Q: What does PBEsol give for tetragonal hafnium silicon telluride (HfSiTe) [P4/nmm] (remark: relaxed again to a c axis 8% shorter than its try's)?
A: The electron-phonon resistivity at 300 K is 17 micro-ohm cm.

Q: What does r2SCAN give for hexagonal Ti6Si2B [P-62m]?
A: The electron-phonon resistivity at 300 K is 28 micro-ohm cm.

Q: What does r2SCAN give for tetragonal CaCu9Zn4 [I4/mcm]?
A: The electron-phonon resistivity at 300 K is 11 micro-ohm cm.

Task: estimate the r2SCAN result for tetragonal Na2BaO [P4/nmm].
Answer: electron-phonon resistivity at 300 K 9 micro-ohm cm

Q: What does r2SCAN give for orthorhombic Mg2HfB6 [Cmmm]?
A: The electron-phonon resistivity at 300 K is 9 micro-ohm cm.

Task: estimate the r2SCAN result for tetragonal CaNiCuP2 [P4/nmm].
Answer: electron-phonon resistivity at 300 K 29 micro-ohm cm

Task: estimate the r2SCAN result for tetragonal MgAu4Zn3 [P4/mmm].
Answer: electron-phonon resistivity at 300 K 11 micro-ohm cm

Task: estimate the r2SCAN result for rhombohedral Ti3Ag3C2 [R-3m].
Answer: electron-phonon resistivity at 300 K 17 micro-ohm cm